Calculated properties

We ran r²SCAN+rVV10 on HfCl4 on hydroxylated α-Al2O3 (0001) with 5.1 on-top OH and 5.1 bridging OH groups per nm² (intact molecule, surface coverage 0.73 nm^-2) (remark: a bond of the surface opens) and found that its min. d(Hf–O), adsorbate Hf to surface O is 2.29 Å, its shortest O-H···Cl hydrogen bond length, from surface H to acceptor Cl is 2.19 Å and its largest Δd(Hf-Cl) on adsorption is 0.146 Å.
When an O vacancy near the interface in HfO2/SiO2/Si(110) (0.9 Å into the amorphous HfO2 from interface 2, the first interface of SiO2 with HfO2, at a site bonded to 3 Hf, Fermi level at the VBM of Si, against O2 molecules) is calculated with HISS (remark: one site in one model; a lower structure may be missing; not checked against measurements), the defect formation energy E_f for q = +2 is 4.90 eV.
We ran HSE06 ΔSCF on r²SCAN geometries on the (Na_Zn + F_O) complex in zincite (ZnO) (charge 0, atom: F with 3 Zn at 2.10 to 2.13 Å and 1 Na at 2.19 Å, part of the defect) (remark: such values missed their lab check, which had only other elements) and found that its F 1s core-level binding energy shift relative to substitutional F on the O site in charge state +1 is -0.42 eV.
We ran transition-state theory on optB88-vdW//r²SCAN+rVV10 on butanoic acid adsorbed on clean TiN(100) (supercell area of 1.16 nm²) (remark: not checked against measurements) and found that its Arrhenius activation energy of molecular desorption at 250 °C is 1.23 eV, its base-10 logarithm of the rate constant for desorption of the intact molecule in s⁻¹ at 150 °C is 3.3, its base-10 logarithm of the rate constant for desorption of the intact molecule in s⁻¹ at 250 °C is 6.2, its base-10 logarithm of the rate constant for desorption of the intact molecule in s⁻¹ at 350 °C is 8.1 and its base-10 logarithm of the rate constant for desorption of the intact molecule in s⁻¹ at 450 °C is 9.4.